{"compound": "LuW4B4", "space_group": "Immm", "method": "r2SCAN meta-GGA", "net moment [μB/atom]": 0.00}
{"compound": "Ba2BiO2(AsO4)", "space_group": "Amm2", "method": "HSE06 hybrid DFT", "net moment [μB/atom]": 0.00}
{"compound": "RbAlSn2Te6", "space_group": "P1", "method": "r2SCAN+rVV10", "net moment [μB/atom]": 0.00}
{"compound": "RbNaBe2F6", "space_group": "I4/mmm", "method": "r2SCAN meta-GGA", "net moment [μB/atom]": 0.00}
{"compound": "MnS3", "space_group": "P63/mcm", "method": "GGA-PBE", "net moment [μB/atom]": 0.00}
{"compound": "GeHfNb₃", "space_group": "I4/mmm", "method": "r2SCAN meta-GGA", "net moment [μB/atom]": 0.00}
{"compound": "Fe₃Ti₄", "space_group": "P6/mmm", "method": "GGA-PBE", "net moment [μB/atom]": 0.00}
{"compound": "ClLaNb₂O₇Rb₂", "space_group": "P4/mmm", "method": "r2SCAN+rVV10", "net moment [μB/atom]": 0.00}
{"compound": "CaN₄OY₄", "space_group": "I4/mmm", "method": "r2SCAN meta-GGA", "net moment [μB/atom]": 0.00}
{"compound": "ScMnCo4", "space_group": "P-6m2", "method": "r2SCAN meta-GGA", "net moment [μB/atom]": 1.58}
{"compound": "SmRh3B2", "space_group": "P6/mmm", "method": "r2SCAN meta-GGA", "remark": "4f moments left out", "net moment [μB/atom]": 0.00}
{"compound": "BeScSi₂Ti", "space_group": "P4/mbm", "method": "r2SCAN meta-GGA", "net moment [μB/atom]": 0.00}
{"compound": "FeNbTe₂", "space_group": "Pmna", "method": "r2SCAN+rVV10", "remark": "the magnetic order is undecided", "net moment [μB/atom]": 0.52}
{"compound": "B₈MgY", "space_group": "Pmc2₁", "method": "r2SCAN meta-GGA", "net moment [μB/atom]": 0.00}
{"compound": "ScNi4Al", "space_group": "P4/mmm", "method": "r2SCAN meta-GGA", "net moment [μB/atom]": 0.00}
{"compound": "ClPaSe₂", "space_group": "P2₁/m", "method": "optB86b-vdW", "net moment [μB/atom]": 0.00}